Calculated properties

VNbO4 in Pc was studied in DFT-r2SCAN, where its calculated band gap E_g equals 0.00 eV.

WMo2S6 in Cm was studied in GW (G₀W₀@PBE), where its calculated band gap E_g equals 1.16 eV.

TaNbO5 in C2/m (-3.6% axial strain in the [010] direction) was studied in HSE06@PBE, where its calculated band gap E_g equals 4.08 eV.

HfMo5CN5 in P3m1 was studied in PW91, where its calculated band gap E_g equals 0.00 eV.

Experiment gives unstrained TiO2 (rutile, P42/mnm) a band gap of 3.0 eV. rutile TiO2 (+1.2% equibiaxial strain in (110)) was studied in DFT-PBEsol, where its calculated band gap E_g equals 1.80 eV.

Within DFT-r2SCAN, Th2N2BrCl in P21/m (+1.5% biaxial strain in the (001) plane) is found to have a calculated band gap E_g of 2.98 eV.

3R-MoS2 in R3m was studied in HSE06@PBE, where its calculated band gap E_g equals 1.24 eV.

Within DFT (LDA), ordered Zr0.25Ti0.75Si in Pm (+1.2% equibiaxial strain in (001)) is found to have a calculated band gap E_g of 0.00 eV.